Task: estimate the r²SCAN+rVV10 result for the reaction O-Mn(EtCp)* + H2O → O-Mn(OH)* + EtCpH (co-reactant's ligand exchange; following O-H* + Mn(EtCp)2 → O-Mn(EtCp)* + EtCpH; the grafted Mn is bonded to one O and one OH of the surface) on α-cristobalite SiO2(101) with 4.9 single silanols per nm² (1.63 nm² cell).
Answer: length of the new Mn-O bond in the product 1.90 Å